Calculated properties

wurtzite ZnO:Na (4.17% of cation sites) with compensating O vacancies (2.08% of O sites), zero pressure, one Zn₄₆Na₂O₄₇ SQS by HSE06 on r2SCAN+rVV10 geometries (remark: this method missed its lab check) => calculated E_gap (counting any defect levels) 2.46 eV
gaseous ReOF, name: fluorooxorhenium by binary-encounter-Bethe (BEB) theory on G0W0 levels//ωB97X-D3(BJ) (remark: not checked against measurements) => total EI cross section (10 eV) 0.160 Å², total EI cross section (12 eV) 0.614 Å², total EI cross section (15 eV) 1.39 Å², total EI cross section (20 eV) 3.04 Å², total EI cross section (30 eV) 5.35 Å², total EI cross section (50 eV) 7.32 Å²
gaseous NbCl4(NEtMe), name: tetrachloro(ethylmethylamido)niobium by B2GP-PLYP-D3(BJ)//ωB97X-D3(BJ) (remark: not checked against measurements) => vertical ionization energy 9.69 eV, vertical electron affinity (VEA) 2.04 eV, adiabatic electron affinity E_ea 2.45 eV, vertical detachment energy (VDE) of the anion 2.69 eV
pre-reaction complex of the gas-phase protonolysis MoOCl₄ + CH₃C(O)OH → MoO(CH₃C(O)O)Cl₃ + HCl, total electron spin 0 by PW6B95-D3(BJ)//ωB97X-D3(BJ) (remark: not checked against measurements) => enthalpy relative to the separated reactants at 298 K -67.2 kJ mol⁻¹
*HCHO → *HCO + *H on Mo(110) predosed with fluorine to 10.7 atoms nm⁻², lateral cell area: 1.12 nm² by rev-vdW-DF2 (remark: the layer has a lower arrangement that the search missed; the layer rearranges into a higher form than its reference, and a lower one may exist) => r(C···H) of the scissile bond in the transition structure 1.67 angstrom, ν‡ (magnitude of the imaginary frequency, fixed slab) 874 cm⁻¹, q_ads(TS), net Bader charge -1.04 e, ZPE correction to the forward barrier -0.13 eV
regular Si-O bond near the interface of orthorhombic Hf₀.₅Zr₀.₅O₂(100) on amorphous SiO₂, 0.6 Å into the amorphous SiO2 from interface 1, total charge 0, reaction: among the atoms of Si-O + NH3, a step that breaks Hf-O, Hf-O and N-H and forms Hf-O and O-H by HISS (remark: one path at one site in one model; a more direct path may be much lower; not checked against measurements) => barrier for the forward reaction 2.77 eV, reverse barrier 0.26 eV
amorphous In-Ga-Zn oxide (In:Ga:Zn = 1:1:2), In atom (with a share of the trapped electrons; neighbours O at 2.17, 2.19, 2.25, 2.43 and 2.57 Å; nearest metal Zn at 2.69 Å; 1.89 Å from the defect) at an O vacancy (charge 0; the missing O was bonded to 2 In and 2 Zn; nearest metals Zn at 1.6 Å, In at 1.9 Å, In at 2.4 Å, Zn at 2.6 Å and Ga at 3.3 Å) by HSE06 ΔSCF on r2SCAN geometries (remark: not checked against measurements; a learned potential made the glass) => In 3d XPS binding energy shift vs. the mean over In atoms in the defect-free film -0.14 eV
gaseous MoOS, name: oxosulfidomolybdenum by binary-encounter-Bethe (BEB) theory on G0W0 levels//ωB97X-D3(BJ) (remark: not checked against measurements) => total EI cross section (10 eV) 0.303 Å², total EI cross section (12 eV) 1.31 Å², total EI cross section (15 eV) 3.10 Å², total EI cross section (20 eV) 5.67 Å², total EI cross section (30 eV) 8.81 Å², total EI cross section (50 eV) 11.0 Å²